First-principles data

DFT (r2SCAN) predicts that KSc3Hf2N6 (space group P-3m1) has a B_0 of 170 GPa. the study of doping limits (r²SCAN, against HSE06's band edges) predicts that ordered In0.8Al0.2As (space group I-4m2, no. 119) has a p-type Fermi level limit above E_v of -0.47 eV and an n-type Fermi-level limit below E_C of -1.01 eV. DFT (r2SCAN) predicts that LuScPd (space group Pnma, no. 62) has a formation energy of -0.7 eV per atom. the study of doping limits (r²SCAN, against HSE06's band edges) predicts that YTa3N6 (space group P21/m, no. 11) has an n-type Fermi-level limit below E_C of -0.20 eV, a p-type Fermi level limit above E_v of 1.23 eV and a larger of the n-type and p-type doping limits of 1.23 eV. DFT (r2SCAN) gives Ca7Mn16ZnAs16 (space group P3m1) a mass per unit volume of 4.69 g/cm3, an energy above the convex hull of competing phases of 29 meV atom⁻¹ and a crystal binding energy relative to isolated atoms of 3.66 eV per atom. r²SCAN+rVV10 gives Ta5O8 (space group P4/m, no. 83) a magnetic moment per atom of 0.0 μ_B/atom. DFT (r2SCAN) predicts that vaterite lutetium borate (space group C2/c, no. 15) has a mass per unit volume of 7.44 g/cm3, an energy above the convex hull of competing phases of -42 meV atom⁻¹ and a crystal binding energy relative to isolated atoms of 7.14 eV per atom. In experiments on LuBO3 (phase not stated), the density is 6.9 g/cm³. DFT (r2SCAN) gives Tl3Ta3O10 (space group I41/amd, no. 141) a modulus of rigidity (G) of 86 GPa and a Young's modulus of 217 GPa.